Computed values

At the r2SCAN meta-GGA level, LiAlSi2N4 (Pc) shows a mass density of 3.13 g/cc, an energy above the convex hull of competing phases of 2 meV per atom and a cohesive energy Ec of 5.60 eV atom⁻¹.
According to r2SCAN+rVV10, MnP-type molybdenum monoarsenide has a mass density of 8.80 g/cc, an energy above the convex hull of competing phases of 36 meV per atom, a cohesive energy Ec of 4.82 eV atom⁻¹ and a total density of states (TDOS) at EF of 0.50 per eV per atom.
When Li2SiS3 (Cmc21) is measured, the density is 1.97 g/cm³ (equilibrium orthorhombic, calculated from lattice parameters). According to r2SCAN+rVV10, Li2SiS3 (Cmc21) has a mass density of 1.98 g/cc, an energy above the convex hull of competing phases of -14 meV per atom and a cohesive energy Ec of 4.09 eV atom⁻¹.
At the r2SCAN+rVV10 level, Mg5N2TeCl2 (I4/mmm) shows a mass density of 3.30 g/cc and a cohesive energy Ec of 3.65 eV atom⁻¹.
According to r2SCAN meta-GGA, Ba2IrH5 (I4mm) has a mass density of 5.98 g/cc, an energy above the convex hull of competing phases of 1 meV per atom and a cohesive energy Ec of 3.53 eV atom⁻¹.
At the r2SCAN meta-GGA level, strontium aluminum fluoride (P212121) shows a mass density of 4.06 g/cc, an energy above the convex hull of competing phases of 9 meV per atom and a cohesive energy Ec of 5.44 eV atom⁻¹.
According to r2SCAN+U, the cesium iron oxide Cs4Fe5O10 (I-4) has a mass density of 4.53 g/cc, an energy above the convex hull of competing phases of 78 meV per atom and a total density of states (TDOS) at EF of 0.52 per eV per atom.
According to r2SCAN meta-GGA, half-Heusler TaFeSb has a mass density of 11.52 g/cc, an energy above the convex hull of competing phases of -55 meV per atom and a cohesive energy Ec of 5.24 eV atom⁻¹.
According to r2SCAN meta-GGA, the iron cobalt phosphide FeCoP (Pnma) has a mass density of 7.50 g/cc, an energy above the convex hull of competing phases of -32 meV per atom, a cohesive energy Ec of 4.69 eV atom⁻¹ and a total density of states (TDOS) at EF of 0.25 per eV per atom.
At the GGA-PBE level, the chromium beryllium boride Cr4BeB4 (Immm) shows a mass density of 5.74 g/cc, an energy above the convex hull of competing phases of 13 meV per atom, a cohesive energy Ec of 5.49 eV atom⁻¹ and a total density of states (TDOS) at EF of 0.51 per eV per atom.
In experiments on PdS2 (Pbca), the density is 4.75 g/cm³. According to vdW-DF-cx, palladium disulfide (P-3m1) has a mass density of 5.65 g/cc, an energy above the convex hull of competing phases of 35 meV per atom and a total density of states (TDOS) at EF of 0.34 per eV per atom.
At the r2SCAN+rVV10 level, SrCa2Cl6 (Immm) shows a mass density of 2.73 g/cc, an energy above the convex hull of competing phases of 36 meV per atom and a cohesive energy Ec of 4.40 eV atom⁻¹.
At the r2SCAN+rVV10 level, antiperovskite Ca3SbN shows a mass density of 3.77 g/cc, an energy above the convex hull of competing phases of -136 meV per atom and a cohesive energy Ec of 4.18 eV atom⁻¹.
At the r2SCAN meta-GGA level, Ag5Pb2O6 (P-31m) shows a mass density of 8.95 g/cc, an energy above the convex hull of competing phases of 55 meV per atom, a cohesive energy Ec of 3.36 eV atom⁻¹ and a total density of states (TDOS) at EF of 0.09 per eV per atom.
At the r2SCAN meta-GGA level, CsNaV2O6 (P-1) shows a mass density of 3.37 g/cc and a cohesive energy Ec of 5.32 eV atom⁻¹.
According to r2SCAN meta-GGA, Ba2YBiO6 (R-3) has a mass density of 7.00 g/cc, an energy above the convex hull of competing phases of -92 meV per atom and a cohesive energy Ec of 5.43 eV atom⁻¹.